We ran DFT-HSE06 on CuMgY₂ (Cmmm, #65) and found that its volume per atom is 24.8 A^3/atom.
When AuCaPSr (F-43m, #216) is calculated with DFT-PBEsol (remark: doubtful), the static k value is 52.8.
We ran LDA (VWN) on VP (I41md) and found that its calculated bandgap energy is 0.00 eV.
When AgEuFSe (P4/nmm, #129) (+3% uniaxial strain along [110]) is calculated with PET-OMat-S (machine-learned potential), the min. optical phonon freq. at Γ (imag. as negative) is 35.64 cm^-1.
We ran PET-OMat-S (machine-learned potential) on CuV (P4/mmm, #123) and found that its volume per atom is 12.6 A^3/atom.
We ran DFT-HSE06 on C₆K₂RuTi (Fm-3m, #225) (on the lattice of K2TiRuO6) and found that its calculated bandgap energy is 0.00 eV.
When HgMgSeTe (P3m1, #156) is calculated with DFT-HSE06, the volume per atom is 31.2 A^3/atom.
When Al₃Pt₂Y (P6/mmm, #191) is calculated with DFT-r2SCAN (remark: without LO-TO splitting), the highest optical phonon frequency at Γ is 467 cm^-1.
We ran DFT-r2SCAN on Br₂ClK₃ (P-3m1, #164) and found that its calculated minimum direct band gap is 5.152 eV.
When Ga₃Ge₂O₁₄SbSr₃ (P321, #150) is calculated with MACE-MPA-0 (machine-learned potential) (remark: without LO-TO splitting), the highest optical phonon frequency at Γ is 756 cm^-1.
When Sc3Te2Se (P-3m1) is calculated with PET-OMat-S (machine-learned potential), the elastic stiffness c44 is 47.39 GPa, the Poisson's ratio (Voigt–Reuss–Hill average) is 0.314, the longitudinal sound velocity v_l (polycrystalline) is 4.368 km s⁻¹, the transverse elastic wave velocity in the polycrystal is 2.275 km s⁻¹ and the θ_D from the mean sound velocity is 263.0 K.
We ran WC on Ti4C2SiSn (P-6m2) (remark: doubtful: it includes the strain energy of another functional's geometry) and found that its ΔE_f is -0.83 eV atom⁻¹.
We ran DFT-PBEsol on Sc4Se3STe2 (C2) (+1% biaxial strain in the (010) plane) and found that its energy difference ΔE with respect to the unstrained lattice is 1.939 meV/atom and its mean in-plane stress (negative in compression) is 1.205 GPa.
We ran DFT-PBEsol on orthorhombic SSn (Pnma, #62) (-1.5% biaxial strain in the (001) plane) and found that its calculated minimum direct band gap is 0.639 eV. As measured, unstrained SSn (orthorhombic, Pnma) has a smallest direct gap of 1.3 eV (approximate).
When AlKO₄Sn (I-4, #82) is calculated with DFT (LDA) (remark: doubtful: it relaxed to a cell whose proportions differ from the given one's by over 8%), the min. optical phonon freq. at Γ (imag. as negative) is 134.1 cm^-1.
We ran DFT-PBEsol on In₂LaN₄Sc (Cmmm, #65) and found that its calculated bandgap energy is 0.00 eV.
We ran DFT-r2SCAN on Be₃HgTe₄ (P-43m, #215) (+3% biaxial strain in the (110) plane) and found that its min. optical phonon freq. at Γ (imag. as negative) is 51.48 cm^-1.
We ran M06-SX on monoclinic Ba₂BiO₆Sb (+3% uniaxial strain along [100]) and found that its calculated bandgap energy is 3.10 eV.
When Cs₅Rb₃Te₄ (Pm, #6) is calculated with DFT-r2SCAN, the calculated bandgap energy is 2.24 eV.
We ran DFT-HSE06 on In2TeS (Pmn21) (-1.2% uniaxial strain along [001]) and found that its calculated minimum direct band gap is 1.735 eV.
We ran PET-OMat-S+D3(BJ) (machine-learned potential) on ClI₂Li₃ (Imm2, #44) and found that its min. optical phonon freq. at Γ (imag. as negative) is 42.92 cm^-1.
When MoVZr₂ (Fm-3m, #225) is calculated with TPSS (remark: not the ground state), the density of electronic states g(E) within roughly 0.2 eV on either side of the Fermi level is 1.200 states/eV per atom, the mean Fermi velocity ⟨v_F⟩ is 3.867 10⁵ m/s, the electron spin polarization in an energy window around E_F is -8.00 % and the maximum local spin moment is 2.004 μ_B.
When Cd₂MgSSe₂ (P3m1, #156) is calculated with RPA@r2SCAN, the ΔE_f is -0.99 eV atom⁻¹.
We ran DFT (LDA) on MgN₄Sc₂Zr (I-42m, #121) and found that its ΔE_f is -1.75 eV atom⁻¹.